Crystal & Case & Method & Remark & Result \\
\hline
methylated amorphous SiO$_{2}$ with 2.8 Si-CH$_{3}$/nm² and 1.4 OH/nm² (model of SiOCH) & reaction [C4H9O3P]H* + Ru(EtCp)2 → [C4H9O3P]Ru(EtCp)* + EtCpH (Ru(EtCp)2 = bis(ethylcyclopentadienyl)ruthenium) at a full inhibitor layer of butylphosphonic acid (bound by BuPO3H2 + OH* → PC4H10O3* + H2O; 0.7 per nm²), 1.45 nm² cell & r²SCAN+rVV10 & one patch of a glass that a learned potential made; the slab may have a lower form & Bader charge of the reacting H atom at the transition state 0.49 e; Bader charge of the reacting Ru atom at the transition state 0.79 e; Bader charge of the reacting C atom at the transition state -0.19 e \\
hydroxylated MgO(111) at a bridging OH density of 13.1 nm⁻² & reaction OH* + CF3COOH → O2CCF3* + H2O (surface group's replacement), 0.91 nm² cell & r²SCAN+rVV10 & the saddle covers only a later part of the step; the saddle may be that of another motion & Bader charge of the reacting H atom at the transition state 0.58 e \\
amorphous HfO2 with 6.7 OH per nm² & reaction O-H* + HfCl4 → O-HfCl3* + HCl at a full inhibitor layer of bis(dimethylamino)dimethylsilane (bound by SiMe2(NMe2)2 + H* → SiC4H12N* + C2H7N; 1.7 per nm²), 1.19 nm² cell & r²SCAN+rVV10 & one patch of a glass that a learned potential made & Bader charge of the reacting H atom at the transition state 0.43 e; Bader charge of the reacting Hf atom at the transition state 2.58 e; Bader charge of the reacting Cl atom at the transition state -0.50 e \\
native cobalt oxide, modelled as wurtzite CoO(0001) with 5.7 bridging OH/nm² & reaction O-H* + hexyne → O-(hexyne·H)* (hexyne = 3-hexyne), 1.40 nm² cell & r²SCAN+rVV10 & - & Bader charge of the reacting H atom at the transition state 0.56 e; Bader charge of the reacting C atom at the transition state -0.24 e \\
bare Rh(111) & reaction C5H5* + H* → CpH (ligand's removal by adsorbed hydrogen; following CpH → C5H5* + H*), 0.99 nm² cell & r²SCAN+rVV10 & r2SCAN+rVV10's magnetism here may be an artefact & Bader charge of the reacting H atom at the transition state 0.04 e \\
hydroxylated monoclinic ZrO$_{2}$($\bar{1}$11) with 4.5 bridging OH nm⁻² & reaction [C4H10O3P]H* + MoO2Cl2 → [C4H10O3P]MoOCl2(OH)* at a full inhibitor layer of butylphosphonic acid (bound by BuPO3H2 + OH* → PC4H10O3* + H2O; 4.5 per nm²), less one molecule per cell,, 1.33 nm² cell & r²SCAN+rVV10 & an unconfirmed saddle; the reference layer relaxed to a lower form & Bader charge of the reacting H atom at the transition state 0.65 e; Bader charge of the reacting Mo atom at the transition state 2.52 e \\
clean TiN(100) surface & reaction C2H5O* + H2O → EtOH + OH* at a full inhibitor layer of ethanol (bound by EtOH → C2H5O* + ½ H2; 6.7 per nm²), 1.78 nm² cell & r²SCAN+rVV10 & the reference surface relaxed to a lower form & Bader charge of the reacting H atom at the transition state 0.64 e \\
amorphous InGaZnO$_{4}$ with a surface OH density of 6.9 nm⁻² & reaction O-H* + SnMe4 → O-SnMe3* + CH4 (first ligand exchange), 1.16 nm² cell & r²SCAN+rVV10 & one patch of a glass that a learned potential made; charges from the smooth valence density & Bader charge of the reacting H atom at the transition state 0.34 e; Bader charge of the reacting Sn atom at the transition state 1.66 e; Bader charge of the reacting C atom at the transition state -0.52 e \\
amorphous MoO$_{3}$ with an OH density of 4.1 nm⁻², as a model of native Mo oxide & reaction O-H* + HfCpCl3 → O-HfCl3* + CpH (HfCpCl3 = trichloro(cyclopentadienyl)hafnium), 1.46 nm² cell & r²SCAN+rVV10 & one patch of a glass that a learned potential made & Bader charge of the reacting H atom at the transition state 0.38 e; Bader charge of the reacting Hf atom at the transition state 2.48 e \\
β-Si$_{3}$N$_{4}$(0001) surface with 6.0 NH$_{2}$/nm² and 6.0 NH/nm² & reaction N-H* + ZrCp(NMe2)3 → N-Zr(C5H5)(NMe2)2* + HNMe2 (first ligand exchange), 1.50 nm² cell & r²SCAN+rVV10 & - & Bader charge of the reacting H atom at the transition state 0.47 e; Bader charge of the reacting Zr atom at the transition state 2.33 e \\
bare Mo(110) & reaction BuPO3H2 → O2P(OH)Bu* + H* (by O-H scission; BuPO3H2 = butylphosphonic acid), 1.12 nm² cell & r²SCAN+rVV10 & - & Bader charge of the reacting H atom at the transition state 0.19 e \\
bare Cu(111) & reaction tBuCOOH → O2CtBu* + H* (by O-H scission; tBuCOOH = pivalic acid), 0.88 nm² cell & r²SCAN+rVV10 & - & Bader charge of the reacting H atom at the transition state 0.09 e \\